When the (113) surface of Sc₃Cu₄Au (No. 123) is calculated with r2SCAN, the γ_surf is 1.48 J/m².